Calculated properties

r2SCAN+rVV10 gives CuMg2InS4 [Pmn2_1, orthorhombic] an energy of formation of -1.12 eV per atom. r²SCAN predicts that Mg7In5 [C2/m, monoclinic] has an energy of formation of -0.09 eV per atom. r²SCAN gives Ti2NbC3 [Pnma, orthorhombic] an energy of formation of -0.90 eV per atom. r²SCAN gives Cr4Al [I4/m, tetragonal] an energy of formation of -0.11 eV per atom. r²SCAN predicts that Ca2Co2Rh3B4 [Fmmm, orthorhombic] has an energy of formation of -0.52 eV per atom. HSE predicts that Ba2CuSeO6 [I4/mmm, tetragonal] has an energy of formation of -1.58 eV per atom. r²SCAN gives CdBeGe2N4 [I-4, tetragonal] an energy of formation of -0.30 eV per atom. r2SCAN+rVV10 gives Sr2Se3 [P-1] an energy of formation of -1.80 eV per atom. r²SCAN gives V4SiTe4Se4 [F-43m, cubic] an energy of formation of -0.68 eV per atom. r²SCAN predicts that MoCoSi [Pnma, orthorhombic] has an energy of formation of -0.41 eV per atom. r2SCAN+rVV10 predicts that Sb2TeSe2 [R-3m, rhombohedral] has an energy of formation of -0.23 eV per atom. r2SCAN+U+rVV10 predicts that α-FeSO3·3H2O has an energy of formation of -1.22 eV per atom.